Relaxed structures from a DFT study of RhCl(PF3)2 adsorbed on Rh(211) precovered with 7.9 CH3 per nm²

They can include metastable forms and reference structures, such as a clean host or a free molecule. Learned potentials proposed many of the starting structures, and made any amorphous part.

A slab (C14H42Rh120), relaxed in rev-vdW-DF2 with the first 60 atoms held:
176
Lattice="13.4753 0 0 -2.6951 13.2031 0 0 0 25" pbc="T T F"
Rh 6.738 0 6
Rh -0.27 1.32 6
Rh 6.199 2.641 6
Rh -0.808 3.961 6
Rh 5.66 5.281 6
Rh -1.347 6.601 6
Rh 5.121 7.922 6
Rh -1.887 9.242 6
Rh 4.582 10.562 6
Rh -2.426 11.883 6
Rh 2.156 0.44 6.778
Rh 8.624 1.76 6.778
Rh 1.617 3.081 6.778
Rh 8.085 4.401 6.778
Rh 1.078 5.721 6.778
Rh 7.546 7.042 6.778
Rh 0.539 8.362 6.778
Rh 7.007 9.682 6.778
Rh 0 11.002 6.778
Rh 6.468 12.323 6.778
Rh 11.05 0.88 7.556
Rh 4.043 2.2 7.556
Rh 10.511 3.521 7.556
Rh 3.504 4.841 7.556
Rh 9.972 6.161 7.556
Rh 2.965 7.482 7.556
Rh 9.433 8.802 7.556
Rh 2.426 10.122 7.556
Rh 8.894 11.443 7.556
Rh 1.887 12.763 7.556
Rh 0 0 8.334
Rh 6.468 1.32 8.334
Rh -0.539 2.641 8.334
Rh 5.929 3.961 8.334
Rh -1.078 5.281 8.334
Rh 5.39 6.601 8.334
Rh -1.617 7.922 8.334
Rh 4.851 9.242 8.334
Rh -2.156 10.562 8.334
Rh 4.312 11.883 8.334
Rh 8.894 0.44 9.112
Rh 1.887 1.76 9.112
Rh 8.355 3.081 9.112
Rh 1.347 4.401 9.112
Rh 7.816 5.721 9.112
Rh 0.808 7.042 9.112
Rh 7.277 8.362 9.112
Rh 0.27 9.682 9.112
Rh 6.738 11.002 9.112
Rh -0.269 12.323 9.112
Rh 4.312 0.88 9.89
Rh 10.78 2.2 9.89
Rh 3.773 3.521 9.89
Rh 10.241 4.841 9.89
Rh 3.234 6.161 9.89
Rh 9.702 7.482 9.89
Rh 2.695 8.802 9.89
Rh 9.163 10.122 9.89
Rh 2.156 11.443 9.89
Rh 8.624 12.763 9.89
Rh 6.729 0.001 10.646
Rh 13.202 1.318 10.648
Rh 6.195 2.64 10.646
Rh 12.662 3.956 10.645
Rh 4.566 10.561 10.641
Rh 11.037 11.883 10.645
Rh 5.645 5.274 10.66
Rh 12.111 6.603 10.665
Rh 5.103 7.918 10.658
Rh 11.565 9.237 10.664
Rh 2.131 0.441 11.434
Rh 8.6 1.755 11.412
Rh 1.059 5.707 11.407
Rh 7.538 7.03 11.4
Rh 0.515 8.355 11.404
Rh 6.986 9.677 11.419
Rh -0.04 11.003 11.416
Rh 6.445 12.311 11.413
Rh 1.59 3.077 11.456
Rh 8.056 4.398 11.451
Rh 11.053 0.877 12.18
Rh 4.038 2.196 12.182
Rh 10.515 3.515 12.177
Rh 3.521 4.841 12.21
Rh 9.985 6.149 12.201
Rh 2.984 7.474 12.205
Rh 9.438 8.795 12.201
Rh 2.418 10.139 12.198
Rh 8.873 11.456 12.209
Rh 1.862 12.77 12.184
Rh 6.461 1.319 13.007
Rh 12.92 2.639 13.003
Rh 5.912 3.94 13.026
Rh 12.397 5.274 13.007
Rh 5.39 6.605 13.005
Rh 4.829 9.241 13.007
Rh 11.284 10.564 13.007
Rh 4.321 11.88 12.988
Rh -2.692 13.193 12.994
Rh 11.853 7.929 13.151
Rh 8.858 0.42 13.67
Rh 1.354 4.375 13.747
Rh 7.805 5.686 13.74
Rh 0.816 7.068 13.668
Rh 7.252 8.373 13.667
Rh 0.271 9.694 13.678
Rh 1.851 1.74 13.822
Rh 8.327 3.042 13.814
Rh 6.674 10.983 13.83
Rh -0.326 12.286 13.806
Rh 4.295 0.831 14.447
Rh 10.74 2.126 14.448
Rh 2.183 11.46 14.418
Rh 8.603 12.748 14.431
Rh 3.779 3.448 14.476
Rh 10.279 4.748 14.457
Rh 3.179 6.156 14.499
Rh 9.592 7.411 14.523
Rh 2.6 8.826 14.495
Rh 9.068 10.111 14.479
C 11.796 7.94 15.254
H -0.996 7.159 15.624
H -1.37 8.933 15.613
H 0.891 4.689 15.666
H 7.416 5.803 15.69
H 0.391 0.874 15.844
C 1.136 1.675 15.787
C 7.802 2.846 15.829
C 6.023 10.908 15.814
H 4.93 11.018 15.82
C -0.815 11.792 15.779
C 1.703 5.449 15.895
C 8.163 6.634 15.911
H 10.837 7.753 15.876
H -1.907 11.859 15.869
H 6.828 3.332 15.957
H 4.796 7.76 15.973
H 7.721 1.776 16.075
H 0.674 2.634 16.057
H 5.246 6.03 16.093
C 4.409 6.739 16.099
H -0.483 10.777 16.052
C 2.421 13.017 16.109
C 11.05 1.038 16.214
H 6.309 9.937 16.246
H 6.108 0.244 16.303
H 12.187 4.113 16.256
C 11.201 4.595 16.305
H 1.15 6.332 16.252
H 7.545 7.462 16.291
H 2.525 11.902 16.313
H 8.642 13.141 16.339
H 6.492 11.724 16.384
H -0.327 12.517 16.441
H 1.977 1.462 16.46
C 4.261 3.241 16.479
H 8.555 3.321 16.471
C 2.266 9.124 16.522
C 9.352 10.143 16.525
H 11.869 1.58 16.712
H 4.975 2.438 16.692
H 2.285 5.005 16.712
H 11.314 5.625 16.678
H 8.788 6.213 16.714
H 10.427 10.079 16.746
H 10.099 1.141 16.76
H 4.686 4.202 16.8
H 1.454 9.825 16.759
H 4.373 0.138 16.858
H 2.023 8.136 16.939
H 3.312 3.047 17.003
H 10.54 4.025 16.976
H 3.837 6.66 17.035
H 8.819 9.281 16.954
H 3.216 9.484 16.951
H 8.94 11.069 16.95

A slab (C14H42Rh120), relaxed in rev-vdW-DF2 with the first 60 atoms held:
176
Lattice="13.4753 0 0 -2.6951 13.2031 0 0 0 25" pbc="T T F"
Rh 6.738 0 6
Rh -0.27 1.32 6
Rh 6.199 2.641 6
Rh -0.808 3.961 6
Rh 5.66 5.281 6
Rh -1.347 6.601 6
Rh 5.121 7.922 6
Rh -1.887 9.242 6
Rh 4.582 10.562 6
Rh -2.426 11.883 6
Rh 2.156 0.44 6.778
Rh 8.624 1.76 6.778
Rh 1.617 3.081 6.778
Rh 8.085 4.401 6.778
Rh 1.078 5.721 6.778
Rh 7.546 7.042 6.778
Rh 0.539 8.362 6.778
Rh 7.007 9.682 6.778
Rh 0 11.002 6.778
Rh 6.468 12.323 6.778
Rh 11.05 0.88 7.556
Rh 4.043 2.2 7.556
Rh 10.511 3.521 7.556
Rh 3.504 4.841 7.556
Rh 9.972 6.161 7.556
Rh 2.965 7.482 7.556
Rh 9.433 8.802 7.556
Rh 2.426 10.122 7.556
Rh 8.894 11.443 7.556
Rh 1.887 12.763 7.556
Rh 0 0 8.334
Rh 6.468 1.32 8.334
Rh -0.539 2.641 8.334
Rh 5.929 3.961 8.334
Rh -1.078 5.281 8.334
Rh 5.39 6.601 8.334
Rh -1.617 7.922 8.334
Rh 4.851 9.242 8.334
Rh -2.156 10.562 8.334
Rh 4.312 11.883 8.334
Rh 8.894 0.44 9.112
Rh 1.887 1.76 9.112
Rh 8.355 3.081 9.112
Rh 1.347 4.401 9.112
Rh 7.816 5.721 9.112
Rh 0.808 7.042 9.112
Rh 7.277 8.362 9.112
Rh 0.27 9.682 9.112
Rh 6.738 11.002 9.112
Rh -0.269 12.323 9.112
Rh 4.312 0.88 9.89
Rh 10.78 2.2 9.89
Rh 3.773 3.521 9.89
Rh 10.241 4.841 9.89
Rh 3.234 6.161 9.89
Rh 9.702 7.482 9.89
Rh 2.695 8.802 9.89
Rh 9.163 10.122 9.89
Rh 2.156 11.443 9.89
Rh 8.624 12.763 9.89
Rh 6.73 0 10.643
Rh 6.194 2.641 10.646
Rh 4.571 10.559 10.645
Rh 11.037 11.888 10.648
Rh 13.202 1.32 10.652
Rh 12.665 3.953 10.652
Rh 5.65 5.275 10.653
Rh 12.114 6.593 10.652
Rh 5.106 7.92 10.654
Rh 11.567 9.242 10.651
Rh 2.13 0.45 11.44
Rh 8.599 1.762 11.419
Rh 1.593 3.067 11.448
Rh 8.061 4.396 11.444
Rh 1.056 5.697 11.425
Rh 7.521 7.032 11.42
Rh 0.525 8.357 11.401
Rh 6.985 9.671 11.442
Rh -0.04 11.007 11.419
Rh 6.446 12.311 11.417
Rh 11.053 0.885 12.189
Rh 4.047 2.206 12.189
Rh 10.508 3.519 12.188
Rh 3.51 4.838 12.192
Rh 9.983 6.157 12.196
Rh 2.976 7.484 12.184
Rh 9.437 8.8 12.197
Rh 2.42 10.138 12.196
Rh 8.865 11.455 12.21
Rh 1.861 12.771 12.187
Rh 6.457 1.32 13
Rh 12.927 2.651 13.012
Rh 5.909 3.95 13.021
Rh 12.382 5.271 13.021
Rh 5.37 6.596 13.009
Rh 11.849 7.918 13
Rh 4.828 9.242 13.009
Rh 11.283 10.559 13.013
Rh 4.314 11.886 12.985
Rh -2.692 13.195 12.994
Rh 8.856 0.426 13.675
Rh 7.806 5.715 13.746
Rh 0.792 7.053 13.686
Rh 7.265 8.353 13.747
Rh 0.239 9.664 13.674
Rh 1.868 1.743 13.824
Rh 8.32 3.059 13.815
Rh 1.327 4.424 13.822
Rh 6.678 10.986 13.822
Rh -0.327 12.271 13.792
Rh 3.232 6.183 14.446
Rh 2.185 11.452 14.419
Rh 8.612 12.761 14.431
Rh 4.301 0.828 14.45
Rh 10.737 2.139 14.453
Rh 3.726 3.479 14.481
Rh 10.211 4.783 14.483
Rh 9.783 7.486 14.477
Rh 2.569 8.811 14.493
Rh 9.098 10.139 14.492
C 7.596 7.031 15.55
C -0.796 11.597 15.719
C 1.259 1.523 15.818
H 6.653 2.397 15.759
C 7.67 2.802 15.787
C 0.662 4.887 15.761
H 7.16 6.036 15.806
H 6.806 7.772 15.812
H 4.857 10.886 15.759
C 5.954 10.948 15.784
H 0.497 0.737 15.852
H -0.251 4.293 15.902
H 0.421 5.954 15.923
H 11.989 7.022 15.941
H -0.615 10.518 15.877
H -1.866 11.799 15.862
C 11.178 7.755 16.009
H 11.585 8.772 15.984
C 2.434 12.996 16.103
C 11.18 1.053 16.204
H 0.846 2.475 16.162
C 4.22 6.599 16.207
H 8.455 7.201 16.23
H 6.115 0.234 16.307
H 8.342 2.106 16.308
H 7.68 3.776 16.296
H 5.051 5.895 16.319
H 4.58 7.634 16.266
H 6.373 10.076 16.305
H 2.563 11.876 16.291
H 6.269 11.874 16.293
H 8.837 13.176 16.324
H 2.121 1.239 16.436
H -0.19 12.171 16.433
C 4.162 3.348 16.493
H 1.444 4.589 16.472
C 10.395 4.618 16.536
C 2.088 9.003 16.502
H 12.005 1.636 16.642
C 9.172 10.273 16.555
H 5.153 3.784 16.677
H 1.333 9.771 16.717
H 10.264 1.121 16.811
H 11.38 5.004 16.833
H 1.709 8.024 16.836
H 4.384 0.085 16.864
H 4.137 2.315 16.863
H 10.264 3.588 16.89
H 10.598 7.597 16.932
H 10.219 10.401 16.865
H 8.555 11.1 16.93
H 3.381 3.938 16.995
H 9.597 5.25 16.958
H 3.449 6.418 16.974
H 3.031 9.242 17.02
H 8.776 9.325 16.951

A slab (C14H42Rh120), relaxed in rev-vdW-DF2 with the first 60 atoms held:
176
Lattice="13.4753 0 0 -2.6951 13.2031 0 0 0 25" pbc="T T F"
Rh 6.738 0 6
Rh -0.27 1.32 6
Rh 6.199 2.641 6
Rh -0.808 3.961 6
Rh 5.66 5.281 6
Rh -1.347 6.601 6
Rh 5.121 7.922 6
Rh -1.887 9.242 6
Rh 4.582 10.562 6
Rh -2.426 11.883 6
Rh 2.156 0.44 6.778
Rh 8.624 1.76 6.778
Rh 1.617 3.081 6.778
Rh 8.085 4.401 6.778
Rh 1.078 5.721 6.778
Rh 7.546 7.042 6.778
Rh 0.539 8.362 6.778
Rh 7.007 9.682 6.778
Rh 0 11.002 6.778
Rh 6.468 12.323 6.778
Rh 11.05 0.88 7.556
Rh 4.043 2.2 7.556
Rh 10.511 3.521 7.556
Rh 3.504 4.841 7.556
Rh 9.972 6.161 7.556
Rh 2.965 7.482 7.556
Rh 9.433 8.802 7.556
Rh 2.426 10.122 7.556
Rh 8.894 11.443 7.556
Rh 1.887 12.763 7.556
Rh 0 0 8.334
Rh 6.468 1.32 8.334
Rh -0.539 2.641 8.334
Rh 5.929 3.961 8.334
Rh -1.078 5.281 8.334
Rh 5.39 6.601 8.334
Rh -1.617 7.922 8.334
Rh 4.851 9.242 8.334
Rh -2.156 10.562 8.334
Rh 4.312 11.883 8.334
Rh 8.894 0.44 9.112
Rh 1.887 1.76 9.112
Rh 8.355 3.081 9.112
Rh 1.347 4.401 9.112
Rh 7.816 5.721 9.112
Rh 0.808 7.042 9.112
Rh 7.277 8.362 9.112
Rh 0.27 9.682 9.112
Rh 6.738 11.002 9.112
Rh -0.269 12.323 9.112
Rh 4.312 0.88 9.89
Rh 10.78 2.2 9.89
Rh 3.773 3.521 9.89
Rh 10.241 4.841 9.89
Rh 3.234 6.161 9.89
Rh 9.702 7.482 9.89
Rh 2.695 8.802 9.89
Rh 9.163 10.122 9.89
Rh 2.156 11.443 9.89
Rh 8.624 12.763 9.89
Rh 6.728 0 10.645
Rh 6.194 2.638 10.644
Rh 12.663 3.955 10.649
Rh 4.567 10.561 10.642
Rh 11.037 11.884 10.647
Rh 13.202 1.32 10.655
Rh 5.647 5.272 10.652
Rh 12.109 6.599 10.671
Rh 5.104 7.92 10.651
Rh 11.566 9.234 10.67
Rh 2.128 0.446 11.438
Rh 8.6 1.756 11.414
Rh 1.593 3.069 11.445
Rh 8.064 4.39 11.427
Rh 1.055 5.7 11.422
Rh 7.525 7.032 11.399
Rh 0.512 8.352 11.409
Rh 6.984 9.679 11.424
Rh -0.041 11.003 11.418
Rh 6.446 12.315 11.413
Rh 11.054 0.887 12.188
Rh 4.04 2.2 12.184
Rh 10.514 3.519 12.186
Rh 3.51 4.838 12.191
Rh 9.977 6.158 12.204
Rh 2.979 7.477 12.183
Rh 9.435 8.796 12.203
Rh 2.414 10.144 12.191
Rh 8.873 11.455 12.209
Rh 1.859 12.772 12.185
Rh 6.457 1.324 13.004
Rh 12.926 2.655 13.007
Rh 5.905 3.945 13.025
Rh 12.386 5.27 13.017
Rh 5.398 6.603 13.009
Rh 4.826 9.244 13.007
Rh 11.285 10.56 13.012
Rh 4.319 11.884 12.986
Rh -2.691 13.193 12.997
Rh 11.857 7.919 13.153
Rh 8.852 0.426 13.673
Rh 7.802 5.698 13.683
Rh 0.838 7.043 13.69
Rh 7.258 8.367 13.682
Rh 0.277 9.686 13.68
Rh 1.853 1.745 13.815
Rh 8.31 3.054 13.816
Rh 1.346 4.424 13.829
Rh 6.666 10.987 13.828
Rh -0.317 12.277 13.804
Rh 3.292 6.174 14.447
Rh 2.197 11.457 14.42
Rh 8.581 12.755 14.428
Rh 4.3 0.832 14.451
Rh 10.727 2.138 14.458
Rh 3.733 3.469 14.479
Rh 10.193 4.774 14.463
Rh 9.559 7.439 14.544
Rh 2.611 8.811 14.483
Rh 9.079 10.134 14.473
C -1.595 7.909 15.245
H -0.901 7.133 15.611
H -1.309 8.9 15.631
C 1.041 1.572 15.741
H 0.518 0.614 15.823
C 7.698 2.934 15.81
C 0.84 4.851 15.825
H 10.919 7.669 15.828
C 5.998 10.887 15.806
H 4.921 11.104 15.819
C -0.702 11.716 15.785
H 6.864 2.223 15.863
H 0.338 2.394 15.9
H -0.219 4.582 15.921
H -1.79 11.629 15.883
H 7.359 3.93 16.131
H 5.353 5.837 16.087
H 0.974 5.907 16.116
C 4.524 6.556 16.065
H 4.909 7.583 16.068
H -0.23 10.761 16.07
C 2.441 13.008 16.101
C 11.039 1.003 16.214
H 6.178 9.871 16.189
H 6.134 0.219 16.302
H 7.885 6.151 16.297
C 8.35 7.147 16.256
H 7.559 7.907 16.34
H 2.532 11.885 16.3
H 8.494 13.082 16.347
H 8.53 2.604 16.445
H 6.545 11.622 16.415
H -0.316 12.513 16.433
H 1.868 1.627 16.463
C 4.164 3.321 16.49
H 1.462 4.219 16.471
C 10.692 4.67 16.465
C 2.334 8.95 16.53
C 9.463 10.322 16.496
H 11.91 1.46 16.704
H 5.217 3.584 16.662
H 11.274 3.773 16.717
H 11.269 5.567 16.732
H 10.107 1.195 16.77
H 10.283 9.645 16.773
H 1.574 9.691 16.817
H 9.738 11.348 16.775
H 4.401 0.122 16.861
H 3.955 2.32 16.891
H 3.839 6.393 16.916
H 2.027 7.959 16.896
H 3.504 4.057 16.973
H 9.73 4.655 17.002
H 3.312 9.224 16.957
H 8.533 10.029 17.006
H 9.046 7.251 17.104

A slab (C14H42Rh120), relaxed in rev-vdW-DF2 with the first 60 atoms held:
176
Lattice="13.4753 0 0 -2.6951 13.2031 0 0 0 25" pbc="T T F"
Rh 6.738 0 6
Rh -0.27 1.32 6
Rh 6.199 2.641 6
Rh -0.808 3.961 6
Rh 5.66 5.281 6
Rh -1.347 6.601 6
Rh 5.121 7.922 6
Rh -1.887 9.242 6
Rh 4.582 10.562 6
Rh -2.426 11.883 6
Rh 2.156 0.44 6.778
Rh 8.624 1.76 6.778
Rh 1.617 3.081 6.778
Rh 8.085 4.401 6.778
Rh 1.078 5.721 6.778
Rh 7.546 7.042 6.778
Rh 0.539 8.362 6.778
Rh 7.007 9.682 6.778
Rh 0 11.002 6.778
Rh 6.468 12.323 6.778
Rh 11.05 0.88 7.556
Rh 4.043 2.2 7.556
Rh 10.511 3.521 7.556
Rh 3.504 4.841 7.556
Rh 9.972 6.161 7.556
Rh 2.965 7.482 7.556
Rh 9.433 8.802 7.556
Rh 2.426 10.122 7.556
Rh 8.894 11.443 7.556
Rh 1.887 12.763 7.556
Rh 0 0 8.334
Rh 6.468 1.32 8.334
Rh -0.539 2.641 8.334
Rh 5.929 3.961 8.334
Rh -1.078 5.281 8.334
Rh 5.39 6.601 8.334
Rh -1.617 7.922 8.334
Rh 4.851 9.242 8.334
Rh -2.156 10.562 8.334
Rh 4.312 11.883 8.334
Rh 8.894 0.44 9.112
Rh 1.887 1.76 9.112
Rh 8.355 3.081 9.112
Rh 1.347 4.401 9.112
Rh 7.816 5.721 9.112
Rh 0.808 7.042 9.112
Rh 7.277 8.362 9.112
Rh 0.27 9.682 9.112
Rh 6.738 11.002 9.112
Rh -0.269 12.323 9.112
Rh 4.312 0.88 9.89
Rh 10.78 2.2 9.89
Rh 3.773 3.521 9.89
Rh 10.241 4.841 9.89
Rh 3.234 6.161 9.89
Rh 9.702 7.482 9.89
Rh 2.695 8.802 9.89
Rh 9.163 10.122 9.89
Rh 2.156 11.443 9.89
Rh 8.624 12.763 9.89
Rh 6.728 0 10.645
Rh 6.194 2.638 10.644
Rh 12.663 3.955 10.649
Rh 4.567 10.561 10.642
Rh 11.037 11.884 10.647
Rh 13.202 1.32 10.655
Rh 5.647 5.272 10.652
Rh 12.108 6.599 10.671
Rh 5.104 7.92 10.651
Rh 11.566 9.235 10.67
Rh 2.128 0.446 11.438
Rh 8.6 1.756 11.414
Rh 1.593 3.069 11.446
Rh 8.064 4.39 11.427
Rh 1.055 5.7 11.422
Rh 7.526 7.032 11.399
Rh 0.511 8.353 11.409
Rh 6.984 9.679 11.425
Rh -0.041 11.004 11.418
Rh 6.446 12.315 11.413
Rh 11.054 0.887 12.188
Rh 4.04 2.2 12.184
Rh 10.515 3.519 12.186
Rh 3.511 4.838 12.191
Rh 9.977 6.158 12.204
Rh 2.979 7.478 12.183
Rh 9.435 8.796 12.203
Rh 2.414 10.144 12.191
Rh 8.873 11.455 12.209
Rh 1.859 12.772 12.185
Rh 6.457 1.324 13.003
Rh 12.926 2.655 13.007
Rh 5.905 3.945 13.024
Rh 12.386 5.27 13.017
Rh 5.399 6.603 13.008
Rh 4.826 9.245 13.007
Rh 11.285 10.56 13.012
Rh 4.319 11.884 12.986
Rh -2.691 13.194 12.997
Rh 11.857 7.919 13.154
Rh 8.852 0.425 13.673
Rh 7.801 5.698 13.683
Rh 0.838 7.043 13.691
Rh 7.258 8.367 13.682
Rh 0.277 9.687 13.681
Rh 1.854 1.745 13.815
Rh 8.31 3.053 13.816
Rh 1.346 4.424 13.829
Rh 6.666 10.987 13.829
Rh -0.317 12.278 13.804
Rh 3.293 6.175 14.447
Rh 2.197 11.457 14.421
Rh 8.582 12.755 14.428
Rh 4.3 0.832 14.451
Rh 10.727 2.137 14.457
Rh 3.732 3.47 14.479
Rh 10.191 4.774 14.464
Rh 9.558 7.438 14.545
Rh 2.611 8.811 14.484
Rh 9.079 10.134 14.474
C -1.594 7.908 15.246
H -0.898 7.134 15.612
H -1.311 8.9 15.633
C 1.045 1.576 15.743
H 0.525 0.617 15.828
C 7.69 2.928 15.807
C 0.837 4.858 15.823
H 10.92 7.665 15.828
C 5.998 10.889 15.807
H 4.922 11.106 15.821
C -0.701 11.717 15.785
H 6.838 2.24 15.851
H 0.341 2.398 15.9
H -0.226 4.607 15.917
H -1.788 11.625 15.882
H 7.378 3.929 16.139
H 5.362 5.847 16.079
H 0.988 5.912 16.114
C 4.528 6.559 16.063
H 4.906 7.589 16.07
H -0.225 10.765 16.071
C 2.442 13.007 16.101
C 11.044 1.005 16.214
H 6.178 9.873 16.191
H 6.135 0.219 16.302
H 7.89 6.15 16.303
C 8.349 7.15 16.258
H 7.553 7.905 16.338
H 2.535 11.884 16.299
H 8.5 13.085 16.348
H 8.512 2.568 16.439
H 6.546 11.623 16.415
H -0.319 12.517 16.433
H 1.872 1.636 16.464
C 4.168 3.328 16.49
H 1.447 4.218 16.47
C 10.685 4.665 16.466
C 2.337 8.953 16.53
C 9.463 10.322 16.496
H 11.917 1.464 16.701
H 5.212 3.62 16.661
H 11.289 3.78 16.712
H 11.24 5.573 16.742
H 10.114 1.198 16.772
H 10.283 9.644 16.773
H 1.576 9.692 16.817
H 9.739 11.348 16.775
H 4.402 0.12 16.862
H 3.989 2.321 16.888
H 3.846 6.388 16.914
H 2.033 7.961 16.899
H 3.486 4.043 16.975
H 9.723 4.624 17.001
H 3.315 9.229 16.956
H 8.533 10.03 17.006
H 9.044 7.263 17.105

A slab (C14ClF6H42P2Rh121), relaxed in rev-vdW-DF2 with the first 60 atoms held:
186
Lattice="13.4753 0 0 -2.6951 13.2031 0 0 0 27.5" pbc="T T F"
Rh 6.738 0 6
Rh -0.27 1.32 6
Rh 6.199 2.641 6
Rh -0.808 3.961 6
Rh 5.66 5.281 6
Rh -1.347 6.601 6
Rh 5.121 7.922 6
Rh -1.887 9.242 6
Rh 4.582 10.562 6
Rh -2.426 11.883 6
Rh 2.156 0.44 6.778
Rh 8.624 1.76 6.778
Rh 1.617 3.081 6.778
Rh 8.085 4.401 6.778
Rh 1.078 5.721 6.778
Rh 7.546 7.042 6.778
Rh 0.539 8.362 6.778
Rh 7.007 9.682 6.778
Rh 0 11.002 6.778
Rh 6.468 12.323 6.778
Rh 11.05 0.88 7.556
Rh 4.043 2.2 7.556
Rh 10.511 3.521 7.556
Rh 3.504 4.841 7.556
Rh 9.972 6.161 7.556
Rh 2.965 7.482 7.556
Rh 9.433 8.802 7.556
Rh 2.426 10.122 7.556
Rh 8.894 11.443 7.556
Rh 1.887 12.763 7.556
Rh 0 0 8.334
Rh 6.468 1.32 8.334
Rh -0.539 2.641 8.334
Rh 5.929 3.961 8.334
Rh -1.078 5.281 8.334
Rh 5.39 6.601 8.334
Rh -1.617 7.922 8.334
Rh 4.851 9.242 8.334
Rh -2.156 10.562 8.334
Rh 4.312 11.883 8.334
Rh 8.894 0.44 9.112
Rh 1.887 1.76 9.112
Rh 8.355 3.081 9.112
Rh 1.347 4.401 9.112
Rh 7.816 5.721 9.112
Rh 0.808 7.042 9.112
Rh 7.277 8.362 9.112
Rh 0.27 9.682 9.112
Rh 6.738 11.002 9.112
Rh -0.269 12.323 9.112
Rh 4.312 0.88 9.89
Rh 10.78 2.2 9.89
Rh 3.773 3.521 9.89
Rh 10.241 4.841 9.89
Rh 3.234 6.161 9.89
Rh 9.702 7.482 9.89
Rh 2.695 8.802 9.89
Rh 9.163 10.122 9.89
Rh 2.156 11.443 9.89
Rh 8.624 12.763 9.89
Rh 12.654 3.964 10.642
Rh 5.648 5.287 10.643
Rh 5.112 7.916 10.637
Rh 11.029 11.881 10.648
Rh 13.185 1.313 10.662
Rh 6.176 2.639 10.655
Rh 12.115 6.592 10.662
Rh 11.573 9.225 10.651
Rh 4.555 10.559 10.663
Rh 4.02 13.192 10.66
Rh 2.138 0.441 11.412
Rh 8.612 1.766 11.41
Rh 1.592 3.079 11.412
Rh 8.067 4.408 11.408
Rh 1.052 5.708 11.422
Rh 7.532 7.027 11.44
Rh 0.504 8.341 11.425
Rh 6.983 9.666 11.418
Rh -0.029 10.994 11.393
Rh 6.433 12.305 11.4
Rh 11.053 0.872 12.198
Rh 4.033 2.225 12.228
Rh 10.524 3.527 12.195
Rh 3.496 4.841 12.194
Rh 9.978 6.17 12.208
Rh 2.964 7.466 12.182
Rh 9.425 8.798 12.221
Rh 2.413 10.13 12.193
Rh 8.899 11.437 12.189
Rh 1.885 12.776 12.231
Rh 6.458 1.293 12.987
Rh 12.924 2.639 12.985
Rh 5.944 3.938 13.016
Rh 12.383 5.274 13.019
Rh 5.395 6.592 12.997
Rh 4.821 9.236 12.982
Rh 11.296 10.558 12.974
Rh 0.006 0.001 13.106
Rh 11.86 7.903 13.102
Rh 4.304 11.873 13.141
Rh 8.898 0.447 13.676
Rh 1.906 1.759 13.684
Rh 8.361 3.02 13.702
Rh 7.801 5.755 13.718
Rh 0.276 9.673 13.675
Rh 6.749 10.973 13.673
Rh -0.261 12.312 13.666
Rh 1.335 4.34 13.774
Rh 0.839 7.002 13.778
Rh 7.226 8.371 13.784
Rh 3.236 6.182 14.42
Rh 2.692 8.777 14.448
Rh 4.261 0.92 14.545
Rh 10.716 2.162 14.487
Rh 10.283 4.822 14.481
Rh 9.165 10.146 14.497
Rh 8.505 12.705 14.509
Rh 3.836 3.601 14.582
Rh 9.58 7.447 14.607
Rh 2.013 11.363 14.584
C 11.761 8.264 15.124
C 13.442 0.082 15.192
C 4.167 11.94 15.228
Rh 6.235 2.613 15.331
H -1.289 9.257 15.387
H 0.333 1.061 15.533
H 4.559 12.933 15.499
H -0.136 3.158 15.629
H 10.721 8.464 15.581
H -2.108 12.469 15.591
C 0.906 3.497 15.658
H -1.239 7.487 15.711
C 6.408 8.533 15.69
H 5.528 9.179 15.657
H 4.76 11.143 15.689
H 12.464 0.014 15.792
Cl 7.902 4.395 15.754
C 0.841 6.776 15.857
H 3.184 11.966 15.851
H 1.543 2.661 15.986
H 6.108 7.52 15.988
H 0.058 6.044 16.067
H 6.847 11.139 16.114
C 7.285 12.15 16.145
H 2.316 0.275 16.298
H 12.189 4.428 16.303
C 11.283 5.034 16.277
H 1.779 6.421 16.299
H 0.604 7.747 16.306
H 0.631 9.763 16.347
C 0.877 10.831 16.297
H 6.489 12.883 16.277
C 3.3 0.747 16.39
H 1.037 4.316 16.374
C 3.276 8.684 16.437
H 7.154 8.935 16.381
H -0.049 11.415 16.366
H 11.524 6.081 16.469
C 9.75 10.43 16.494
C 10.842 2.055 16.556
P 4.203 4.35 16.595
C 8.984 7.225 16.616
H 3.917 7.808 16.616
H 8.002 6.754 16.681
H 3.82 9.598 16.715
H 10.024 11.464 16.718
H 10.586 9.788 16.799
H 10.717 1.042 16.942
H 3.192 1.72 16.873
H 11.821 2.453 16.858
H 10.035 2.688 16.946
H 3.954 0.112 16.995
H 10.562 4.677 17.024
F 5.38 5.341 16.985
H 2.359 8.604 17.034
H 7.968 12.185 17.004
H 9.732 6.614 17.129
H 8.948 8.215 17.075
H 8.857 10.165 17.08
H 1.524 11.071 17.155
P 6.681 1.788 17.296
F 3.062 5.213 17.332
F 8.042 0.994 17.52
F 4.324 3.377 17.86
F 5.782 0.806 18.156
F 6.95 2.865 18.426
